{"formula": "SiO2 on (001) silicon (model 4)", "case": "Si atom (bonded to 4 O at 1.59 to 1.75 Å; 0.0 Å from the defect's centre; 3.4 Å into the amorphous SiO2 from the interface) at a Si dangling bond (backed by three O) (charge +1; 3.4 Å into the amorphous SiO2 from the interface) in a stack", "xc": "HSE", "remark": "one small model of the interface", "ground-state IAO charge of Si [e]": 1.85}